1. amorphous oxide with a metal composition of In:Ga:Zn = 1:3:6, Zn atom (neighbours O at 1.90, 1.92, 1.93 and 1.94 Å; nearest metal Zn at 2.89 Å; 4.36 Å from the defect) at an O vacancy holding two H (charge +1; as two H on metals; the missing O was bonded to 4 Zn; nearest metals Zn at 1.8 Å, Zn at 2.1 Å, Zn at 2.5 Å, Zn at 2.8 Å and Ga at 3.4 Å): HSE06 on r2SCAN geometries (remark: a learned potential made the glass; the structure isn't a minimum in HSE06; the isotropic part lacks core polarization; this form is never the stable one in HSE06) a_iso(⁶⁷Zn) -71.9 MHz, smallest-magnitude principal value of the ⁶⁷Zn hyperfine tensor -57.6 MHz, principal ⁶⁷Zn hyperfine coupling constant of intermediate magnitude -68.2 MHz, ⁶⁷Zn hyperfine tensor eigenvalue of greatest magnitude -89.8 MHz
2. monoclinic HfO2 in P21/c, palladium on the hafnium site (Pd_Hf): DD-RSH-CAM (remark: less sure for a partly filled d or f shell) transition level ε(−3/−4) measured from the VBM 6.28 eV, transition level ε(−3/−4) measured down from the CBM 0.51 eV
3. a-InGaZnO4 (cooling rate 270 K/ps), O atom (bonded to 1 In and 3 Zn at 1.97 to 2.15 Å) (the lower in coupling of 2 such), defect-free, quenched sample 1: HSE06 on r2SCAN geometries (remark: such values missed their lab check; a learned potential made the glass) ¹⁷O C_Q -1.28 MHz
4. bare (111) face of copper, reaction C2H3O2* → CH3* + CO2 at a full inhibitor layer of acetic acid (bound by AcOH → C2H3O2* + ½ H2; 6.7 per nm²), 1.48 nm² cell: rev-vdW-DF2//r2SCAN+rVV10 (remark: r2SCAN+rVV10 missed its lab check on layers' densities and losses; the gaseous product is hardly bound there) reaction energy ΔE, products in the adsorbed state 2.38 eV
5. C2H4 on clean CoSi2(111) with a Si-Co-Si trilayer termination, coverage 0.91 per nm², intact: r2SCAN+rVV10 (remark: distant slab atoms move, so it may depend on the cell's size) shortest C-Si bond length between adsorbate and surface 1.94 Å, largest-magnitude change in C-C bond length on adsorption (signed) 0.226 Å, maximum adsorption-induced C–H bond length change 0.013 Å
6. SiC in P63mc, 4H polytype, in hydrostatic tension: RPBE (remark: not checked against measurements) theoretical strength in hydrostatic tension at the first true-stress peak 35.3 GPa, average linear strain (engineering) at peak stress 16 %
7. gaseous bis(1-dimethylamino-2-methyl-2-propoxo)tin (Sn(dmamp)2), Sn atom (bonded to 2 O and 2 N), isolated molecule: PBEsol ΔSCF on r2SCAN+rVV10 geometries (remark: its calibration, in a metal, may not carry over) Sn 3d5/2 XPS binding energy on the vacuum scale with single-line experimental calibration 490.55 eV
8. NiAl in Pm-3m, under a constant hydrostatic pressure of 8 GPa, in tension along [100], other stresses relaxed, stress and strain counted from the hydrostatic state: DFT (r2SCAN) (remark: past the first instability in r2SCAN) tensile stress (true) at 70% extension 52.4 GPa
9. phosphosilicate glass (P/Si molar ratio 0.125, simulated as Si32P4O74), reaction P=O + H2O → P(OH)-OH of one molecule with one P=O bond, at one 1.45 Å bond picked for a low transition state and for a low product, with the attacked P bonded to 4 O, and the double bond's O to 1 P: r2SCAN on r2SCAN+rVV10 geometries (remark: not checked against measurements; the glass is a bond-switching model) pre-reactive complex energy relative to the separated reactants (free molecule and empty glass) -0.17 eV
10. layered Al-doped Pca2₁ HfO2, Al on 6.25% of cation sites filling adjacent cation planes ⊥ b in turn, with compensating vacancies on 1.56% of O sites, stress-free, Hf30Al2O63 cell, uniform polarization reversal with the polar and spacer layers swapping roles: DFT (r2SCAN) (remark: not checked against measurements; another path to the same state is lower) barrier height for polarization switching 41.6 meV per formula unit
11. Al(001)/P4mm-PbTiO3(001)/Al(001) junction in short circuit, 17 cation planes thick, ending in PbO, fcc Al strained to fit the film, abrupt single-domain model, planes counted from the interface that the polarization points away from: r2SCAN+rVV10 (remark: not checked against measurements) polar cation–anion off-centring along the film normal in cation layer 7 0.45 Å, polar cation–anion off-centring along the film normal in cation layer 8 0.33 Å, polar cation–anion off-centring along the film normal in cation layer 9 0.45 Å, polar cation–anion off-centring along the film normal in cation layer 10 0.33 Å, polar cation–anion off-centring along the film normal in cation layer 11 0.45 Å, polar cation–anion off-centring along the film normal in cation layer 12 0.33 Å
12. HfZrO4 in Pc, cobalt on the hafnium site (Co_Hf), net spin 5 μB at charge 0 and 4 μB at charge -1: DD-r2SCAN (remark: the same atoms are lower as another defect; a real capture probably passes through an excited state; the host also self-traps holes; from an extrapolated curve; such barriers missed their lab check, and real ones can be far lower) classical thermal barrier for hole capture from the 1D configuration-coordinate model, starting charge state -1 0.03 eV